DFT results

HSE06 predicts that ordered PbSe0.5S0.5 (P4/mmm) has a formation energy per atom of -0.58 eV per atom.
MACE-MPA-0 (machine-learned potential) gives VAg (P2_1/m) (remark: doubtful) a min. optical phonon freq. at Γ (imag. as negative) of 43.06 cm-1.